| compound | symmetry | case | functional | remark | result | lab value |
|---|---|---|---|---|---|---|
| Al$_{4}$CuRh$_{5}$ | P4/mmm | (110) face, 4.2 Å thin film | HSE06 | doubtful: it includes the strain energy of another functional's geometry | surface energy 2.21 J/m² | - |
| RhIrW | - | (010) thin film, thickness ≈ 9 Å, indices referred to the ordered cell, Co substituted for the outermost Ir | PBEsol | - | net moment 0.22 μB per atom | - |
| BaB$_{6}$ (barium hexaboride) | Pm$\bar{3}$m | La$_\text{Ba}$ defect, 1/4 substitution | r2SCAN | - | lattice constant a 4.234 Å; mean distance from the doped site to its 24 nearest neighbours 3.111 Å; change in volume per atom -2.377 % | - |
| RuPd$_{3}$La$_{2}$Ge$_{4}$ | P$\bar{4}$m2 | neutral Ru$_\text{Pd}$ defect (5-fold site), 30-atom simulation cell | SOGGA11 | - | density of states within about 0.4 eV of the Fermi level 0.529 states/eV per atom | - |
| In$_{4}$Au$_{4}$Te$_{7}$Se | Cm | - | HSE06 | - | energy of mixing from AuInTe2 and AuInSe2 in the I-42m structure 2.982 meV/atom | - |
| ZnBeS$_{2}$ | Pna2$_{1}$ | (100) face, 9.3 Å thin film | r2SCAN | - | surface energy 0.55 J/m² | - |
| BiCoNb$_{3}$ | P2$_{1}$/m | - | r2SCAN | - | lattice constant a 7.352 Å; lattice constant b 3.689 Å; lattice constant c 7.533 Å; density 9.765 g/cm³; mean distance to the nearest neighbour 2.541 Å; β of the conventional cell 114.5 ° | - |
| AlCuMg$_{2}$ | P4mm | - | r²SCAN+rVV10 | - | density of states within about 0.2 eV of the Fermi level 0.326 states/eV per atom; mean Fermi velocity 10.36 10⁵ m/s | - |
| Sb$_{2}$SeTe$_{2}$ | P2$_{1}$/m | 2D sheet, number of layers: 1 | r²SCAN+D3(BJ) | - | electron affinity 4.30 eV | - |
| MnFeNiGa | F-43m | (110) surface, 4.0 Å film | HISS | - | net moment 2.00 μB per atom | - |
| Co$_{4}$RuZr$_{5}$ | P4/mmm | - | HSE06 | - | computed band gap 0.00 eV | - |
| MoFe2Pt3 | P4/mmm | (110) surface, 3.8 Å film | PBEsol | - | spin polarisation near the Fermi level -37.00 %; largest spin moment on one atom 3.081 μB | - |
| Pt$_{12}$WMg$_{3}$ | P4/mmm | Ca$_\text{Mg}$ defect (site 1 of 2), 1/6 substitution | r2SCAN | - | lattice constant a 3.956 Å; lattice constant c 15.74 Å; mean distance from the doped site to its 12 nearest neighbours 2.839 Å; change in volume per atom 1.344 % | - |
| CdSiP2 | I-42d | Pb substituting for Si, 1 in 8 | HSE12 | - | computed widest gap near the Fermi level 2.268 eV; computed gap between filled and empty levels 2.268 eV | undoped CdSiP2 (I-42d): band gap = 2.2 eV |
| AgHfSc | - | (001) thin film, ~12 Å thick ({001} of the parent tetragonal lattice), outermost Sc replaced by Y | optB86b-vdW | - | work function 3.77 eV | - |
| TiV$_{2}$O$_{5}$ | Cmcm | (001) face, 9.7 Å thin film | HSE06 | - | surface energy 1.15 J/m² | - |